First-principles data

Formula; Symmetry; System; Method; Remark; Ionization energy [eV]
ZrS2; -; sheet; LDA; -; 6.51
Eu2CN2Cl2; C2/m, #12; (010) surface, t_film = 10.3 Å; HSE12; -; 4.27
Sr3As2; Immm; (010) surface, 11.9 Å film; r2SCAN; -; 3.10
WSb2S; C2/m, #12; (010) surface, t_film = 4.8 Å; LDA; -; 4.34
Li3YAs2; P-3m1; (10-10) surface, 10.9 Å film; PBEsol; -; 3.83
CdZn3S4; R3m; (11-20) surface, 9.6 Å film; LDA; -; 6.10
BiInSb2Se6; Cm, #8; freestanding sheet, 2L; LDA; doubtful; 5.51
BeZn2S3; Imm2, #44; (010) surface, t_film = 11.0 Å; PBEsol; -; 6.00